[RPBE on rescaled PBEsol geometries] Ni (nickel) in Fm-3m, cubic, close-packed B-type step (triangular microfacet) on the (111) surface, no reconstruction, monolayer-high, from the (553) vicinal surface with 9.2 Å wide terraces (remark: the same calculation in r2SCAN+rVV10 missed its lab check): step formation energy E_step per unit cell along the step = 331 meV, E_step per unit length = 131.9 meV/Å
[r2SCAN+rVV10] clean, 2×1-reconstructed (001) face of silicon, band of the Si-Si stretch of SiH2 bonded to Cl and Si (mixed with the motion of the slab's own bonds; one mode per cell) at the reacting site after the step SiH3Cl(g) → SiH2Cl* + H* (at the two atoms of one dimer (bare Si and bare Si)), cell area 2.4 nm² (remark: the product may have lower forms): share of the assigned vibration in the band = 60 %
[rev-vdW-DF2] α-cristobalite SiO2(101) with 4.9 single silanols per nm², band of the O-H stretch of weakly hydrogen-bonded OH bonded to Si (the lower in wavenumber of 2 such; 3 modes per cell) at the reacting site before the step O-H* + Si(nPr)(OMe)3 → O-Si(nPr)(OMe)2* + MeOH, 1.6 nm² cell: mean bond length ⟨r⟩ of the stretching bonds = 0.981 angstrom
[LAK on r2SCAN geometries] non-crystalline In–Ga–Zn oxide with [In]:[Ga]:[Zn] = 5:1:6, In atom (neighbours O at 2.06, 2.10, 2.16, 2.23 and 2.37 Å; nearest metal Zn at 3.14 Å; 4.61 Å from the defect) at an O vacancy (charge +1; the missing O was bonded to 2 In and 2 Zn; nearest metals Zn at 2.1 Å, In at 2.1 Å, Zn at 2.2 Å, In at 2.3 Å and Ga at 3.7 Å) (remark: a learned potential made the glass; the structure isn't a minimum in HSE06; it may ionize in a larger cell; this form is never the stable one in HSE06): s-orbital spin population in the atom's PAW sphere = 0.005 electrons, p component of the local spin magnetization in the PAW sphere = 0.002 electrons, d-orbital spin population in the atom's PAW sphere = 0.000 electrons
[r2SCAN+rVV10] AlN(0001) with a 3/4 ratio of F to top-layer Al, after replacement of 3.0 N per nm² with 3 F per N, 1.00 nm² surface cell (remark: a rebuilt layer, which a real surface needn't reach; the polar slab has an unscreened field): E_HOMO of the slab's top half (vs. vacuum level) = -8.38 eV, conduction band minimum of the slab's upper half relative to vacuum = -3.57 eV
[PBE0-D3(BJ)//ωB97X-D3(BJ)] gas-phase dissociative ionization e⁻ + Sb(NHMe)3 → Sb(NHMe)2 + NHMe⁺ (rearranged) + 2 e⁻ (remark: not checked against measurements): 0 K thermochemical limit for the reaction = 8.59 eV
[optB86b-vdW on r2SCAN geometries] NiAl (nickel monoaluminide) in Pm-3m, cubic, vacancy-mediated migration of Cr, substituting for Al, as a complex with a vacant Al site (remark: not checked against measurements; in the lowest pair an atom of Ni has filled the Al vacancy and left its own site empty): vacancy–solute binding energy, positive for attraction = 0.03 eV
[r2SCAN+rVV10] hydroxylated α-Al2O3(0001) (15.3 bridging OH/nm²), band of the symmetric Al-O stretch of O bonded to three Al (mixed with the rock of CH3 bonded to Al; one mode per cell) at the reacting site after the step O-SiMe3* + AlMe3 → O-AlMe2* + SiMe4 (earlier: SiMe3(NMe2) binds at O-H and loses NMe2 as HNMe2), cell area 1.4 nm² (remark: not checked against measurements; the product may have lower forms; less sure, as it couples to atoms that were held): IR intensity per cell with the field normal to the surface = 0.1 km/mol